Simulation summary

With r2SCAN+rVV10, we obtain for O7Ta2Ti [P63/mmc] a magnetization M of 0.00 μB per atom.
With r2SCAN, we obtain for C15 TiFe2 [Fd-3m] a magnetization M of 1.13 μB per atom.
Calculations on Cr2Ge [C2/m] with r2SCAN yield a magnetization M of 0.02 μB per atom.
With r2SCAN+rVV10, we obtain for BBi [R-3m] a magnetization M of 0.00 μB per atom.
Calculations on BaF7LaMn [Pc] with r2SCAN+U (remark: the magnetic order is undecided) yield a magnetization M of 0.50 μB per atom.
With r2SCAN, we obtain for BaGaNTa3 [P4/nmm] a magnetization M of 0.00 μB per atom.
With PBEsol, we obtain for CoPt2IrTe6 [R3m] a magnetization M of 0.00 μB per atom.
With r2SCAN, we obtain for Cr3VS8 [P63/mmc] a magnetization M of 0.00 μB per atom.